crystal & symmetry & case & theory & result \\
\hline
Zr$_{5}$Rh$_{2}$Pt & Fmmm & Au substituting for Rh, 1-in-8 replacement & r2SCAN+rVV10 & DOS within ~0.4 eV of E$_{F}$ 1.018 states/eV per atom \\
rock-salt TmAs & Fm-3m & - & OFR2 & magnetization M 0.8 μB per atom \\
La2Pt3NiSi4 & C222 & Ge substituting for Si (site 2 of 3), 1 in 12 & r2SCAN+SOC & DOS within ~0.4 eV of E$_{F}$ 0.507 states/eV per atom \\
Mo$_{5}$S$_{7}$SeTe$_{2}$ & Cm & nanosheet, 2-layer-thick film & HISS & computed bandgap 1.6 eV \\